DFT results

formula; space group; method; density of states N(E) averaged over approximately E_F ± 0.4 eV [states/eV per atom]
TaPt2; Cmcm; PBEsol; 0.475